Simulation summary

- H loss from AlH(N(CH₃)₃)* to form Al(N(CH₃)₃)* + H* on NiAl(110) (Al/Ni-terminated): rev-vdW-DF2 (remark: this method puts whole depositions too far uphill) ΔE of reaction with adsorbates at infinite separation -0.01 eV
- Langmuir–Hinshelwood reaction between MoNCl₄* and H* giving MoNCl₃* and HCl* on Mo/N-terminated beta-Mo₂N(001): RPBE//rev-vdW-DF2 (remark: this method puts whole depositions too far uphill) ΔE of reaction with adsorbates at infinite separation 0.91 eV
- surface reaction CH₃CH₂OH(ads) + F(ads) → CH₃CH₂O(ads) + HF(ads) on W(110): optB88-vdW//rev-vdW-DF2 (remark: not checked against measurements) ΔE of reaction with adsorbates at infinite separation 0.14 eV
- CH₃CC* dissociation into CH₃C* and C* on the Ru/Si-terminated (110) surface of CsCl-type RuSi: rev-vdW-DF2 (remark: not checked against measurements) ΔE of reaction with adsorbates at infinite separation 0.54 eV
- reaction Mo(C2H5)Cp2Cl* → Mo(C2H4)Cp2Cl* + H* on Mo(110): RPBE//rev-vdW-DF2 (remark: this method puts whole depositions too far uphill) ΔE of reaction with adsorbates at infinite separation -0.85 eV
- β-Si₃N₄ (0001) surface with NH₂ and NH densities of 6.0 and 6.0 nm⁻², respectively, reaction N-MoCl4* + NH3 → N-MoCl3(NH2)* + HCl (co-reactant's ligand exchange; following N-H* + MoCl5 → N-MoCl4* + HCl; the grafted Mo is bonded to one N of the surface; one surface proton has also moved), 1.50 nm² cell: rev-vdW-DF2//r2SCAN+rVV10 (remark: not checked against measurements; other bonds change too) E_rxn (separated products vs. separated reactants) 0.65 eV, reaction energy ΔE, separated reactants → adsorbed products (before desorption) -0.01 eV, desorption energy of the gaseous product 0.66 eV
- reaction of adsorbed Ti(CH₃)I₃ with adsorbed H to form adsorbed TiI₃ and adsorbed CH₄ on the Al-terminated (110) facet of Al₃Ti: optB88-vdW//rev-vdW-DF2 (remark: this method puts whole depositions too far uphill) ΔE of reaction with adsorbates at infinite separation -0.41 eV
- surface reaction CH₃NH_ads → CH₂NH_ads + H_ads on single-crystal Cu(111): rev-vdW-DF2 (remark: not checked against measurements) ΔE of reaction with adsorbates at infinite separation 0.43 eV
- surface reaction CH₃CHCH* → CH₂CHCH* + H* on the Si-terminated IrSi(011) surface (axes b < a < c): optB88-vdW//rev-vdW-DF2 (remark: not checked against measurements) ΔE of reaction with adsorbates at infinite separation -0.20 eV
- a-HfO₂ with a surface OH coverage of 6.7 per nm², reaction C5H9O2* + H* → tBuCOOH at a full inhibitor layer of pivalic acid (bound by tBuCOOH + OH* → C5H9O2* + H2O; 3.3 per nm²), 1.19 nm² cell: HSE06-D3(BJ)//r2SCAN+rVV10 (remark: r2SCAN+rVV10 missed its lab check on layers' densities and losses; one patch of a glass that a learned potential made) energy of reaction to the separated products 2.42 eV
- reaction Ir(MeCp)(cod)* + O* → Ir(MeCp)* + cyclo[CH(O)CH2CH2CHCHCH2CH2CH]* on Ir(111), cod: 1,5-cyclooctadiene: r2SCAN+rVV10//rev-vdW-DF2 (remark: this method puts whole depositions too far uphill) ΔE of reaction with adsorbates at infinite separation -2.24 eV
- CH₃N_ads → CH₂N_ads + H_ads on silicon-terminated Mo₃Si(110): optB88-vdW//rev-vdW-DF2 (remark: not checked against measurements) ΔE of reaction with adsorbates at infinite separation 0.59 eV
- reaction CH* → C* + H* on Si-terminated tetragonal MoSi2(112): rev-vdW-DF2 (remark: not checked against measurements; the surface itself rearranges) ΔE of reaction with adsorbates at infinite separation 0.95 eV
- methyl-terminated OSG (SiCOH) with Me/Si = 1.0 (Si₂₂C₂₂O₃₃H₆₆ cell), reaction Si-O + H2 → Si-H + H-O of one molecule with one Si-O bond, at one 1.63 Å bond picked as typical, with the attacked Si bonded to 3 O and 1 C, and the leaving O to 2 Si at an angle of 148° to the bond: r2SCAN+rVV10 (remark: this method missed its lab check on reaction energies; the glass is a bond-switching model) reaction energy relative to the gas-phase molecule and the pristine glass (negative = exothermic) 1.27 eV
- otherwise clean AlN(10-10), reaction Cl* + H* → HCl(g) (recombinative desorption) at two bonded surface atoms (Al-Cl and N-H), 1.23 nm² cell: HSE06-D3(BJ)//r2SCAN+rVV10 (remark: not checked against measurements) reaction energy with products at infinite separation 3.59 eV
- model SiOCH: methylated a-SiO₂, 2.8 Si-CH₃ nm⁻², 1.4 OH nm⁻², reaction BuCHCH2 → C6H12(CH3)* (in which the surface's Si-C bond parts, with what it took from the surface in brackets; BuCHCH2 = 1-hexene), 1.45 nm² cell: optB88-vdW//r2SCAN+rVV10 (remark: not checked against measurements; one patch of a glass that a learned potential made; the slab may have a lower form) ΔE, separated reactants → adsorbed products -1.23 eV